Calculated properties

## amorphous InGaZnO₄ generated with a cooling rate of 3 K/ps, 24 Ga atoms, melt-quench model no. 8, without defects
r2SCAN with semicore states results
remark: such values missed their lab check; a learned potential made the glass
all-site mean magnitude of C_Q (eQV_zz/h) for ⁷¹Ga: 15.9 MHz
site-averaged magnitude of the ⁷¹Ga NMR quadrupolar coupling C_Q (16 sites with 4 O in the first coordination shell): 17.2 MHz
site-averaged magnitude of the ⁷¹Ga NMR quadrupolar coupling C_Q (7 sites with 5 O in the first coordination shell): 13.4 MHz